{"compound": "an antiparallel bilayer of GaSe-type GaTe in AbbA CbbC stacking", "system": "sites lettered from the bottom, anions in capitals", "method": "r²SCAN+rVV10", "remark": "not checked against measurements", "highest valence-band energy minus the top-side vacuum energy, at 0.12 of the way from the Γ point to the K point [eV]": -5.124, "fraction of the VBM probability density in layer 1 from the bottom [%]": 50, "fraction of the VBM probability density in layer 2 from the bottom [%]": 50, "CBM at M vs. vacuum (top surface) [eV]": -3.832, "proportion of the conduction-band-edge state localised in layer 1 from the bottom [%]": 50, "proportion of the conduction-band-edge state localised in layer 2 from the bottom [%]": 50}
{"compound": "bilayer of MoSiGeN4 (N-Si-N-Mo-N-Ge-N from the bottom) on MoSi2N4 in AbBcBbA CaAbAaC stacking", "system": "stacking listed bottom to top, anions in uppercase, layers strained to a common in-plane lattice constant", "method": "rev-vdW-DF2 with spin-orbit coupling", "remark": "not checked against measurements", "vacuum-aligned VBM at Γ (upper-side vacuum) [eV]": -6.056, "fraction of the VBM probability density in layer 1 from the bottom [%]": 6, "fraction of the VBM probability density in layer 2 from the bottom [%]": 94, "conduction band minimum at K relative to the top vacuum level [eV]": -4.663, "proportion of the conduction-band-edge state localised in layer 1 from the bottom [%]": 100, "proportion of the conduction-band-edge state localised in layer 2 from the bottom [%]": 0.00}